Simulation summary

formula & space group & theory & remark & energy of mixing from MgO and MgS in the Fm-3m structure [meV/atom] \\
\hline
cubic Mg4SO3 & #221 & revTPSS & doubtful: the cell and its end members may not have kept one structure & 339.6 \\